First-principles data

Calculations on cubic Al2PdCd (Fm-3m) with revPBE yield a density of electronic states g(E) within roughly 0.2 eV on either side of the Fermi level of 0.582 states/eV per atom and an average vF of 7.519 10⁵ m/s.